| Compound | Space group | Functional | Result |
|---|---|---|---|
| BSF | Amm2 | HSE06+D3 | lowest Γ-point phonon frequency excluding acoustic modes (imaginary reported as negative) 79.76 cm⁻¹ |
| hexagonal KCaAt3 | #194 | HLE17 | hole eff. mass (directional harmonic avg.) 1.166 m₀ |